Computed values

## Ca3Pd2Ag in P4/mmm, neutral missing silver atom, relative to the pure elements, supercell of 24 atoms
LDA results
remark: doubtful: it includes the strain energy of another functional's geometry
formation energy: 0.91 eV

## Pb2Sn2SSe3(110) surface in P4mm, slab thickness = 9.0 Å
sX-LDA results
electron affinity: 3.80 eV

## Ir2Cu3Al5 in C2/m, palladium replacing copper (10-fold site), substituted fraction x = 1/12
r²SCAN+SOC results
density of states within about 0.4 eV of the Fermi level: 0.293 states/eV per atom

## MnPt2Se6, neutral antisite selenium on the platinum sublattice in a sheet, supercell size: 27 atoms
HSE results
ionization potential: 5.85 eV